We ran r2SCAN on tetragonal sodium iridium phosphide Na2IrP (space group P4/nmm, #129) and found that its shear modulus is 23 GPa and its E-modulus is 53 GPa.
When tetragonal titanium vanadium hydride TiV2H4 (space group I4/mmm, #139) is calculated with r2SCAN, the volumetric mass density is 4.86 g/cm3, the decomposition energy ΔEd (compound minus competing phases) is 23 meV per atom, the cohesive energy per atom is 3.68 eV per atom and the electronic DOS g(EF) is 0.22 per eV per atom.
When monoclinic sodium beryllium hydride NaBeH3 (space group P21, #4) is calculated with r2SCAN, the volume per atom is 10.4 Å³ per atom.
We ran r2SCAN on monoclinic NiZn5Ga intermetallic (space group C2/m, #12) and found that its magnetization M is 0.00 Bohr magnetons per atom.